Computed values

La₂Se₂HF in P6̄m2, hexagonal
functional: DFT (PBEsol)
C33: 119.6 GPa
C44: 51.20 GPa
polycrystalline Poisson's ratio ν (Hill average): 0.252
longitudinal wave velocity of the polycrystalline aggregate: 4.823 km s⁻¹
transverse elastic wave velocity in the polycrystal: 2.776 km s⁻¹
elastic Debye temperature θ_D: 339.6 K

zinc silver vanadium oxide (ZnAgVO₄) in I4̄, tetragonal
functional: DFT (PBEsol)
C33: 53.95 GPa
C44: 15.49 GPa
polycrystalline Poisson's ratio ν (Hill average): 0.366
longitudinal wave velocity of the polycrystalline aggregate: 3.929 km s⁻¹
transverse elastic wave velocity in the polycrystal: 1.806 km s⁻¹
elastic Debye temperature θ_D: 246.3 K

lead lanthanum tantalum oxide (Pb₂LaTaO₆) in R3̄, rhombohedral
functional: CAM-B3LYP
C33: 150.7 GPa
C44: 53.08 GPa
polycrystalline Poisson's ratio ν (Hill average): 0.313
longitudinal wave velocity of the polycrystalline aggregate: 4.080 km s⁻¹
transverse elastic wave velocity in the polycrystal: 2.128 km s⁻¹
elastic Debye temperature θ_D: 282.6 K

In2SrF4 in I4/mmm
functional: r2SCAN+rVV10
C33: 44.92 GPa
C44: 23.46 GPa
polycrystalline Poisson's ratio ν (Hill average): 0.245